Computed values

We ran DFT-r2SCAN on U3RuRh2Sn3 (space group P-6) (+0.5% biaxial strain in the (0001) plane) and found that its DOS near E_F (about ±0.2 eV) is 0.891 states/eV per atom, its degree of spin polarisation around E_F is 57.75 %, its maximum spin magnetic moment on a single atom is 2.128 μB, its E_strain is 0.421 meV atom⁻¹ and its average in-plane stress (σ_xx + σ_yy)/2 (tensile > 0) is 0.782 GPa.

When AlB4N5 (space group I-4, tetragonal) ([001] axis strained uniaxially by -1.5%) is calculated with PET-MAD-S 1.6 (machine-learned potential), the E_strain is 2.409 meV atom⁻¹ and the σ (uniaxial, tension positive) is -7.800 GPa.

We ran PET-MAD-S 1.6 (machine-learned potential) on AlGaInSb3 (space group I4mm, tetragonal) and found that its elastic tensor component C44 is 21.76 GPa, its Hill-averaged Poisson ratio is 0.289, its speed of sound (longitudinal, polycrystalline) is 3.858 km s⁻¹, its transverse elastic wave velocity in the polycrystal is 2.101 km s⁻¹ and its elastic-constant Debye temperature T_D is 232.8 K.

When Ni2In-type NiMnSi is calculated with PBEsol+DMFT, the long-time d-shell moment in the paramagnet (maximum over sites) is 2.284 μB and the max. instantaneous d moment is 2.802 μB.

We ran vdW-DF-C09 on paramontroseite VO2 (space group Pnma, orthorhombic) ([001] axis strained uniaxially by +2%) and found that its magnetic moment is 0.33 μB/atom.

We ran DFT-r2SCAN on Mg2LuWO6 (space group R3) and found that its formation enthalpy is -2.88 eV per atom.

We ran SevenNet-0 (machine-learned potential) on Rb3TaTe4 (space group I-43m) and found that its average volume per atom is 42.1 A^3/atom.

We ran DFT-PBEsol on Zn5Cu4 (space group I4/mmm, tetragonal) ((001) biaxial strain, ε = +1%) (remark: doubtful) and found that its E_strain is 0.367 meV atom⁻¹.

We ran DFT-PBEsol on NiMg2SrF8 (space group P2/m, monoclinic) (parallel spins) and found that its magnetic moment is 0.17 μB/atom.

We ran DFT-r2SCAN on GaCsTe2 (space group Ama2, orthorhombic) (+2.25% [100]/[001] shear strain) and found that its hole effective mass (harmonic mean over directions) is 0.921 m_e, its E_strain is 0.004 meV atom⁻¹ and its stress in shear is 0.007 GPa.

When UK2O4 (space group I4/mmm, tetragonal) is calculated with AK13, the mean high-frequency relative permittivity is 3.509, the static refractive index n(0) averaged over directions is 1.873 and the double refraction (n_e − n_o) is -0.309.

When a two-dimensional crystal of ScGeBiTe4 (in-plane ε_xx = ε_yy = +1.5%) is calculated with DFT (LDA) (remark: doubtful), the ionisation energy is 6.00 eV.

When CoFe7 (space group Pmmm, orthorhombic) is calculated with DFT (LDA), the calculated electronic band gap is 0.00 eV.

We ran DFT-HSE06 on Al3Cu2Sc (space group P6/mmm, hexagonal) (remark: doubtful: it includes the strain energy of another functional's geometry) and found that its formation enthalpy is -0.37 eV per atom.

When ZrRuSi (space group Pnma) is calculated with DFT (LDA) (remark: doubtful: it includes the strain energy of another functional's geometry), the formation enthalpy is -0.93 eV per atom.

When AgGaGeSe4 (space group I-4) is calculated with vdW-DF-C09, the formation enthalpy is -0.34 eV per atom.